According to HSE06 + one-dimensional multiphonon theory, the P_N–H_i complex in gallium nitride (GaN) (total magnetic moment 1 μB for q = 0 and 0 μB for q = -1, metastable configuration at q = -1) (remark: one charge is never the lowest (negative U); such values missed their lab check badly, and real capture can be far faster) has an electron-capture cross section of the 0 charge state at 300 K, direct multiphonon process of 3.2e-15 cm², an electron-capture cross section of the 0 charge state at 150 K, direct multiphonon process of 2.7e-15 cm², an electron-capture cross section of the 0 charge state at 450 K, direct multiphonon process of 3.5e-15 cm², a C_n (300 K, direct multiphonon capture, defect charge q = 0 before capture) of 8.3e-08 cm³/s and an E_a of the electron capture cross section around 300 K, defect initially in charge state 0 of 0.01 eV.
According to r²SCAN + one-dimensional multiphonon theory with HSE06 coupling, Nb on Al's site in alpha-Al2O3 (R-3c) (net spin 2 μB at charge 0 and 3 μB at charge -1) (remark: such values missed their lab check badly, and real capture can be far faster) has an electron-capture cross section of the 0 charge state at 300 K, direct multiphonon process of 2.3e-16 cm².
According to DD-r²SCAN + one-dimensional multiphonon theory with HSE06 coupling, an O_i center in hexagonal lanthana (total magnetic moment 1 μB for q = -1 and 0 μB for q = -2) (remark: one charge is never the lowest (negative U); the carrier changes its orbital on the way; the host also self-traps holes; from an extrapolated curve; depends on where the coupling is taken; such values missed their lab check badly, and real capture can be far faster) has a hole-capture cross section of the -2 charge state at 300 K, direct multiphonon process of 4.2e-16 cm².
At the HISS + one-dimensional multiphonon theory with HSE06 coupling level, a Se_O center in c-indium(III) oxide (total magnetic moment 1 μB for q = +3 and 0 μB for q = +2, metastable configuration at q = +2) (remark: it has rearranged away from the named sites; one charge is never the lowest (negative U); other routes probably dominate; such values missed their lab check badly, and real capture can be far faster) shows an electron-capture cross section of the +3 charge state at 300 K, direct multiphonon process of 1.2e-15 cm².
At the r²SCAN + one-dimensional multiphonon theory with HSE06 coupling level, the Sc_Si–C_i complex in 4H-silicon carbide (No. 186) (Si_k site, net magnetic moment 0 μB when the charge is -1 and 1 μB when it is -2) (remark: such values missed their lab check badly, and real capture can be far faster) shows an electron-capture cross section of the -1 charge state at 300 K, direct multiphonon process of 2.2e-16 cm².
At the DD-r²SCAN + one-dimensional multiphonon theory with HSE06 coupling level, Au on Hf's site in HfZrO4 (Pc) (net spin 1 μB at charge 0 and 0 μB at charge -1) (remark: the host also self-traps holes; near or past the s-wave limit, so it only shows fast capture; depends on where the coupling is taken; such values missed their lab check badly, and real capture can be far faster) shows a hole-capture cross section of the -1 charge state at 300 K, direct multiphonon process of 7.7e-15 cm².
At the HISS + one-dimensional multiphonon theory with HSE06 coupling level, a vacancy of Ti in rutile TiO2 (P42/mnm) (net spin 1 μB at charge -3 and 0 μB at charge -4) (remark: one charge is never the lowest (negative U); depends on the cell's size; the host also self-traps holes; from an extrapolated curve; other routes probably dominate; such values missed their lab check badly, and real capture can be far faster) shows a hole-capture cross section of the -4 charge state at 300 K, direct multiphonon process of 4.4e-15 cm².
At the DD-r²SCAN + one-dimensional multiphonon theory with HSE06 coupling level, C on Si's site next to Ge on Si's site in alpha-quartz SiO2 (P3221) (net spin 0 μB at charge 0 and 1 μB at charge -1) (remark: one charge is never the lowest (negative U); one vibration describes it poorly; from an extrapolated curve; such values missed their lab check badly, and real capture can be far faster) shows an electron-capture cross section of the 0 charge state at 300 K, direct multiphonon process of 2.9e-15 cm².
At the DD-r²SCAN + one-dimensional multiphonon theory with HSE06 coupling level, the Li_Zn–Li_Zn complex in monoclinic IGZO (InGaZnO4) (No. 10) (cation-ordered structure, total magnetic moment 1 μB for q = +1 and 0 μB for q = 0) (remark: other routes probably dominate; such values missed their lab check badly, and real capture can be far faster) shows an electron-capture cross section of the +1 charge state at 300 K, direct multiphonon process of 3.5e-22 cm².
At the DD-r²SCAN + one-dimensional multiphonon theory with HSE06 coupling level, a Sb_Ga center in gallium arsenide (GaAs) (total magnetic moment 0 μB for q = +2 and 1 μB for q = +1) (remark: from an extrapolated curve; other routes probably dominate; such values missed their lab check badly, and real capture can be far faster) shows an electron-capture cross section of the +2 charge state at 300 K, direct multiphonon process of 2.5e-17 cm².
According to HSE06 + one-dimensional multiphonon theory, a Se_O center in monoclinic zirconium dioxide (O site in a shell of 4 Zr, mean radius 2.21 Å, charge states +5 and +4 with net moments of 1 μB and 0 μB respectively) (remark: it has rearranged away from the named sites; one charge is never the lowest (negative U); an unsure charge correction; the host also self-traps holes; the repulsion is overstated; such values missed their lab check badly, and real capture can be far faster) has a hole-capture cross section of the +4 charge state at 300 K, direct multiphonon process of 2.3e-24 cm², a hole-capture cross section of the +4 charge state at 450 K, direct multiphonon process of 5.7e-23 cm² and a direct multiphonon rate coefficient for hole capture at T = 300 K into the defect with initial charge q = +4 of 1.5e-17 cm³/s.
At the HISS + one-dimensional multiphonon theory with HSE06 coupling level, the O_N–V_N complex in beta-silicon nitride (N sites with 3 Si ligands, mean bond length 1.73 Å, and 3 Si ligands, mean bond length 1.74 Å, net spin moment 0 μB when the charge is +2 and 1 μB when it is +1, metastable geometry at charge +2) (remark: one charge is never the lowest (negative U); the pair isn't bound at some charges; other routes probably dominate; depends on where the coupling is taken; such values missed their lab check badly, and real capture can be far faster) shows a hole-capture cross section of the +1 charge state at 300 K, direct multiphonon process of 7.4e-22 cm².
According to r²SCAN + one-dimensional multiphonon theory with HSE06 coupling, the W_Hf–V_O complex in monoclinic hafnia (O site in a shell of 3 Hf, mean radius 2.08 Å, charge states +3 and +2 with net moments of 1 μB and 2 μB respectively) (remark: the spin is unsure; the pair isn't bound at some charges; other routes probably dominate; such values missed their lab check badly, and real capture can be far faster) has an electron-capture cross section of the +3 charge state at 300 K, direct multiphonon process of 1.5e-18 cm².
According to HSE06 + one-dimensional multiphonon theory, a vacancy of Ga in beta-Ga2O3 (C2/m) (on the Ga site with 4 O neighbours at a mean 1.84 Å, net spin 1 μB at charge 0 and 2 μB at charge -1, in a metastable form at charge 0) (remark: one charge is never the lowest (negative U); may be a broken-symmetry spin state; the carrier's state changes on the way, so the curve is extrapolated; the carrier changes its orbital on the way; from an extrapolated curve; other routes probably dominate; depends on where the coupling is taken; such values missed their lab check badly, and real capture can be far faster) has an electron-capture cross section of the 0 charge state at 300 K, direct multiphonon process of 1.3e-24 cm², an electron-capture cross section of the 0 charge state at 450 K, direct multiphonon process of 8.3e-24 cm² and a C_n (300 K, direct multiphonon capture, defect charge q = 0 before capture) of 2.9e-17 cm³/s.
According to HISS + one-dimensional multiphonon theory with HSE06 coupling, Mo on Ti's site in tetragonal SrTiO3 (I4/mcm) (net spin 1 μB at charge +1 and 2 μB at charge 0) (remark: depends on the cell's size; may include a distortion of the host itself; near or past the s-wave limit, so it only shows fast capture; such values missed their lab check badly, and real capture can be far faster) has an electron-capture cross section of the +1 charge state at 300 K, direct multiphonon process of 4.3e-14 cm².